DFT results

r2SCAN+U gives RbVCl2F (P4/mmm) a hole effective mass in the ab plane of 11 m_e and a mh* (∥ c) of 8.4 m_e.

r2SCAN+rVV10 gives Tl(H2S)(SH) (P-1) a shortest H–S distance of 1.35 angstrom and a shortest Tl–S distance of 2.95 angstrom.

r2SCAN+rVV10 predicts that Rb2K3NpS6 (C2/m) has a shortest Np–S distance of 2.49 angstrom, a shortest K–S distance of 3.07 angstrom and a shortest Rb–S distance of 3.24 angstrom.

r²SCAN gives Mg5CrS6 (C2/m) a max. atomic-sphere spin moment ms of 3.44 μ_B.